formula & space group & system & method & frequency of the lowest Γ-point optical mode (negative values denote imaginary frequencies) [1/cm] \\
\hline
MgYScPt2 & I-4m2 & +1% biaxial strain in the (001) plane & r²SCAN & 57.70 \\